HSE06 gives the neutral point defect V_B in B3Be3F4NaO9Sr3 in R3m (46-atom cell, μi = μi(pure element)) (remark: doubtful: this method may have relaxed the cell to another structure than the given one) an energy of formation of 9.9 eV.